Relaxed structures from a DFT study of an As dangling bond (backed by one As, one Ga and one In) near the interface of Al2O3 on As-terminated In0.5Ga0.5As(001)

They can include metastable forms and reference structures, such as a clean host or a free molecule. Learned potentials proposed many of the starting structures, and made any amorphous part.

A reaction's end (Al58As56Ga24H4In24O81), relaxed in r2SCAN:
247
Lattice="11.849 0 0 0 11.7451 0 -0.5169 -0.4714 31.2563" pbc="T T T"
As 9.273 9.902 0.113
As 0.944 0.734 0.222
As 7.936 2.03 0.24
As 4.146 4.696 0.201
As 8.104 7.733 0.242
As 10.625 4.806 0.392
H 5.247 5.725 0.405
As 0.664 6.455 0.454
H 10.739 9.567 0.517
As 3.462 9.354 0.644
In 11.792 2.739 1.562
In 5.779 8.69 1.568
Ga 2.672 11.484 1.599
In 5.749 2.91 1.662
Ga 8.579 11.643 1.805
Ga 2.623 5.684 1.892
Ga 8.996 5.924 1.85
In -0.014 8.501 1.975
As 4.108 1.317 3.02
As 10.075 1.379 3.12
As 7.38 4.409 3.112
As 4.165 7.174 3.19
As 7.214 10.156 3.239
As 1.397 4.111 3.299
As 1.416 10.172 3.328
As 10.097 7.32 3.484
Ga 8.681 2.828 4.582
Ga 2.84 2.729 4.68
In 5.71 5.709 4.696
Ga 2.812 8.637 4.696
In 11.572 11.63 4.692
In 5.637 11.668 4.657
In 11.702 5.664 4.76
Ga 8.62 8.774 4.784
As 1.42 1.298 6.137
As 7.315 1.362 6.087
As 4.162 4.2 6.171
As 10.014 4.242 6.152
As 1.441 7.185 6.17
As 7.279 7.223 6.168
As 4.117 10.156 6.165
As 10.031 10.178 6.217
Ga 8.662 -0.083 7.612
In 11.669 2.789 7.597
Ga 2.786 5.699 7.606
Ga 8.664 5.753 7.61
In 11.659 8.655 7.631
Ga 2.747 11.587 7.643
In 5.758 2.769 7.658
In 5.714 8.701 7.658
As 4.136 1.301 9.11
As 10.055 1.34 9.068
As 1.402 4.269 9.075
As 7.321 4.293 9.104
As 4.121 7.175 9.072
As 10.032 7.201 9.093
As 1.397 10.127 9.113
As 7.328 10.186 9.095
Ga 2.771 2.803 10.536
Ga 8.715 2.821 10.524
Ga 2.76 8.616 10.549
In 5.746 -0.134 10.618
In 11.641 -0.129 10.556
In 5.692 5.737 10.586
In 11.616 5.703 10.553
Ga 8.684 8.709 10.564
As 1.377 1.382 11.995
As 7.362 1.408 12.023
As 1.355 7.167 12.009
As 7.296 7.228 12.013
As 4.17 10.045 11.997
As 10.067 10.164 12.049
As 4.115 4.238 12.062
As 10.067 4.206 12.053
Ga 2.783 -0.159 13.306
Ga 8.651 5.711 13.407
Ga 8.752 -0.018 13.485
Ga 2.664 5.669 13.486
In -0.196 8.655 13.513
In -0.174 2.789 13.608
In 5.79 2.842 13.563
In 5.743 8.641 13.606
As 4.132 1.244 14.788
As 1.418 10.251 14.82
As 3.997 7.112 14.936
As 9.961 7.14 14.874
As 7.406 10.275 14.894
As 10.119 1.339 15.148
As 1.381 4.248 15.143
As 7.314 4.421 15.059
Ga 8.775 8.781 16.316
Ga 2.843 8.86 16.273
In 5.617 -0.201 16.375
Ga 2.777 2.522 16.409
Ga 8.693 2.929 16.47
In 11.517 5.785 16.486
In -0.098 -0.233 16.622
In 5.511 5.721 16.58
As 0.748 7.974 17.503
As 6.576 7.974 17.509
H 8.417 0.324 17.735
As 2.115 0.583 17.783
As 7.313 1.365 17.77
As 4.556 3.515 17.752
As 10.633 9.462 17.929
As 4.658 9.6 17.864
As 9.982 4.512 18.246
H 1.072 7.682 18.955
Al 3.005 3.969 19.434
O 9.613 -0.226 19.739
O 1.404 4.683 19.75
O 6.875 5.908 19.822
Al -0.169 3.767 19.867
Al 6.917 7.857 19.903
O -0.001 1.981 19.963
Al 8.63 5.717 19.969
Al 1.575 1.078 20.075
Al 7.472 1.758 20.198
O 6.944 9.632 20.178
O 4.532 0.372 20.306
O 8.774 7.494 20.389
Al 10.409 1.067 20.5
O 9.14 2.35 20.524
Al 8.34 10.681 20.51
O 2.748 2.513 20.632
O 3.821 5.18 20.55
Al 5.637 10.841 20.625
O 6.104 2.81 20.706
Al 4.501 1.984 20.753
Al 5.472 5.763 20.874
O 7.139 0.18 20.956
Al 2.13 5.858 21.038
O 5.453 7.532 21.083
O 1.145 -0.1 21.274
O 2.632 7.535 21.399
O 11.152 3.883 21.597
O 8.737 4.966 21.598
O 0.387 6.4 21.609
Al 9.852 8.252 21.646
O -0.298 8.907 21.825
O 9.136 9.878 21.871
Al 9.342 3.338 22.023
Al 4.139 8.337 22.004
O 4.741 10.052 22.01
O 10.506 0.755 22.279
O 6.237 5.143 22.402
Al 1.081 7.869 22.385
Al 0.663 10.415 22.355
O 4.414 2.671 22.49
Al 6.182 3.34 22.46
O 2.004 4.79 22.503
O 7.801 2.562 22.646
Al 0.2 4.998 22.644
Al 2.723 3.224 22.752
Al 7.923 5.907 22.915
O 9.288 7.169 22.972
O 1.95 9.414 23.017
Al 9.748 10.857 23.21
Al 11.422 1.865 23.331
O 1.245 2.452 23.295
Al 4.804 10.987 23.575
O 5.899 0.756 23.734
O 10.11 3.019 23.684
O 4.1 7.726 23.708
O 11.421 10.722 23.805
O 8.481 0.02 24.006
Al 7.485 1.479 24.008
O 3.542 0.522 24.115
O 1.213 7.34 24.098
O 7.094 7.068 24.224
O 6.112 3.162 24.307
O -0.393 5.184 24.33
Al 4.645 1.947 24.431
O 8.308 4.861 24.379
O 6.147 10.018 24.362
O 9.075 9.434 24.524
O 3.228 3.299 24.617
Al 8.827 7.712 24.614
Al 2.585 8.586 24.558
Al 5.394 7.189 24.772
O 3.781 9.973 24.844
Al 9.959 4.32 24.912
O 0 1.384 24.988
Al 7.732 10.44 24.956
Al 6.672 4.635 25.104
Al 1.539 2.378 25.21
O 5.104 5.487 25.261
Al 0.778 6.146 25.343
Al -0.112 -0.297 25.382
Al 3.037 -0.299 25.672
O 7.91 1.666 25.798
Al 3.587 4.623 25.804
O 2.439 5.891 25.94
O 9.627 6.933 25.914
O 1.374 10.725 25.921
Al 5.34 9.847 25.985
O 2.474 1.292 26.29
O 4.956 1.956 26.253
O 0.981 3.642 26.259
O 5.328 8.09 26.305
O 2.251 8.425 26.319
O 10.348 0.051 26.467
O 9.861 3.461 26.451
Al 9.538 1.668 26.6
O 7.131 10.227 26.591
O 6.817 4.091 26.749
Al 6.568 2.324 26.757
O 4.432 11.099 26.88
O 0.277 6.724 26.962
Al 10.509 7.593 27.276
O 11.165 9.262 27.251
Al 1.154 9.542 27.335
O 3.534 3.847 27.44
Al 3.526 2.026 27.534
Al 2.154 6.974 27.479
Al 1.113 3.629 27.987
Al 5.207 7.61 28.035
Al 10.663 10.837 27.977
O 3.845 6.51 28.236
O 8.529 8.395 28.202
Al 7.761 9.963 28.243
Al 9.701 3.7 28.308
Al 6.761 4.849 28.34
O 9.396 1.923 28.372
O 6.917 1.997 28.416
O 6.604 6.59 28.404
O 0.504 11.127 28.368
O 1.885 2.122 28.633
Al 4.783 11.198 28.644
O 11.365 4.097 28.684
O 1.705 5.274 28.692
O 1.791 8.438 28.664
O 9.077 11.111 28.669
O 8.468 4.906 28.751
O 4.714 9.139 28.787
O 4.485 1.323 28.895
O 10.342 6.742 28.855
Al 3.633 4.874 28.968
O 6.585 11.119 28.993
Al 8.454 6.842 29.084
Al 8.004 0.768 29.194
O 5.44 4.087 29.214
O 3.007 11.03 29.198
Al -0.056 5.748 29.27
Al 1.586 0.45 29.353
Al 3.074 9.268 29.59
Al 5.701 2.342 29.699
